reaction Ru(Me-amd)2(CO)2(g) + 2 N2H4(g) → Ru(s) + 8 HCN(g) + 2 CO(g) + 9 H2(g), Me-amd: N,N'-dimethylacetamidinate
functional: RPBE//rev-vdW-DF2
remark: this method missed its lab check, putting depositions too far uphill
electronic energy change of the reaction, ΔE: 11.77 eV
thermodynamic driving force as ΔG of reaction at 200 °C, each gas at 1 bar: -1.47 eV
thermodynamic driving force as ΔG of reaction at 300 °C, each gas at 1 bar: -3.67 eV
thermodynamic driving force as ΔG of reaction at 400 °C, each gas at 1 bar: -5.89 eV

CF4 adsorbed on bare GaN(10-10), coverage 1.01 per nm², intact
functional: rev-vdW-DF2//r2SCAN+rVV10
remark: not checked against measurements
adsorbate binding energy E_b (more negative = stronger binding): -0.20 eV

amorphous SiO₂ with 4.1 OH/nm², reaction O-H* + MoCl5 → O-MoCl4* + HCl at a full inhibitor layer of butyl(dimethylamino)dimethylsilane (bound by SiMe2(nBu)(NMe2) + H* → SiC6H15* + C2H7N; 2.1 per nm²), surface cell area 1.45 nm²
functional: HSE06-D3(BJ)//r2SCAN+rVV10
remark: not checked against measurements; from a constrained structure, not a true saddle; one patch of a glass that a learned potential made; the slab has a lower form
transition-state energy referenced to the reactants at infinite separation: 0.40 eV
barrier height measured from the adsorbed state: 1.23 eV
shift of the transition-state energy by the inhibitor, inhibited less uninhibited surface, each at its best site: 0.91 eV

gas-phase oxidative addition Ru(acac)2(CO) + NH3 → RuH(acac)2(NH2)(CO), acac: acetylacetonate
functional: r2SCAN-D4//ωB97X-D3(BJ)
remark: the same calculation in ωB97M-V missed its lab check on transition metals' reaction enthalpies; a species has a lower, rearranged form; the path may end in a higher isomer of the product
heat of reaction ΔH at 298 K: 79.8 kJ/mol

the aqueous cleavage of the Si-N bond of Si(NH2)3-NHSiH3 (a cluster model of silicon nitride) by water (helped by F⁻), 3 further explicit waters, etchant at 1 mol/L, associative path
functional: ωB97M-V/C-PCM//B3LYP-D4
remark: this method missed its lab check
G(product complex) − G(separated reactants) at 25 °C: -8.2 kJ/mol

CoSi(110) surface in P2₁3, outer planes as cut: Si/Si/CoSi/Co at depths of 0.0/0.4/1.0/1.6 Å
functional: r2SCAN+rVV10//rev-vdW-DF2
remark: not checked against measurements
workfunction: 4.88 eV
lab value: CoSi (P213): work function 4.87 eV (polycrystal)

rutile TiO₂ supercell (8 formula units) with 1 Zr substituting for Ti, fully strained (101) epi film on RuO₂, SG P1̄, ideal rutile a, b, c axes
functional: r2SCAN+rVV10
remark: not checked against measurements; functionals disagree on whether it's polar; for one orientation of the dopants; undoped rutile TiO2 comes out much too soft; includes local shifts around the defects
ionic polarization calculated from formal charges: 0.0 μC/cm²

Heusler AlTaNi₂
functional: r2SCAN
remark: not checked against measurements; the lattice has imaginary phonons at 295 K in one or more functionals
ρ₀λ product (constant mean free path approximation): 12.0 ×10⁻¹⁶ Ω m²

one N atom replacing one O atom in a-InGaZnO₄, on O site, pre-defect bond distances to Ga/Zn/In = 1.89/1.95/2.12 Å
functional: HSE06 (relaxed in HSE06)
remark: a learned potential made the glass; not checked against measurements, and a related check on crystals missed; one site in one model; includes a lasting rearrangement of the glass
donor ionization energy (+/0): 0.96 eV
transition level (+/−) above E_v: 1.49 eV
donor level (+/0) above E_v: 1.49 eV

SiBr4 adsorbed on amorphous HfO2 with 6.7 OH per nm², coverage 0.84 per nm², intact
functional: HSE06-D3//r2SCAN+rVV10
remark: not checked against measurements; one small patch, and a learned potential made the glass; at best metastable, as a reacted form is lower in r2SCAN+rVV10
adsorbate binding energy E_b (more negative = stronger binding): -1.87 eV

amorphous phase of In-Ga-Zn-O with 3:2:1 cation stoichiometry, In atom (with a share of the trapped electrons; neighbours O at 2.16, 2.28, 2.31 and 2.38 Å; nearest metal In at 2.89 Å; 5.52 Å from the defect) at interstitial H (charge -1; as a hydroxyl; nearest metals Ga at 2.3 Å, Zn at 2.5 Å, Ga at 2.6 Å, In at 2.8 Å and In at 2.8 Å)
functional: r2SCAN ΔSCF
remark: not checked against measurements; a learned potential made the glass; metals trap two of the electrons, and in HSE06 such forms are almost never as stable as charge +1; includes a lasting rearrangement of the glass; without the cell's charged background, about 0.2 eV higher per unit of positive charge
ΔBE(In 3d) relative to the In mean in the defect-free film: -0.02 eV

amorphous phase of In-Ga-Zn-O with 10:1:1 cation stoichiometry, In atom (neighbours O at 2.06, 2.10, 2.15, 2.23 and 2.33 Å; nearest metal In at 2.96 Å; 2.34 Å from the defect) at an O vacancy (charge +1; the missing O was bonded to 2 In and 1 Ga; nearest metals Ga at 2.0 Å, In at 2.3 Å, In at 2.7 Å, Zn at 3.6 Å and Ga at 3.8 Å)
functional: LAK on r2SCAN geometries
remark: not checked against measurements; a learned potential made the glass; the isotropic part lacks core polarization; this form is never the stable one in HSE06
isotropic hyperfine constant A_iso of ¹¹⁵In: 360 MHz
principal hyperfine parameter A_ii of ¹¹⁵In (smallest in magnitude): 334 MHz
¹¹⁵In hyperfine interaction along the principal axis of second-strongest coupling: 336 MHz
principal value of A(¹¹⁵In) with the largest magnitude: 410 MHz